DFT results

At the HSEsol level, TaTiSi2C4 (P3m1) (remark: without LO-TO splitting) shows a maximum zone-center phonon frequency (no LO-TO splitting) of 859 cm^-1.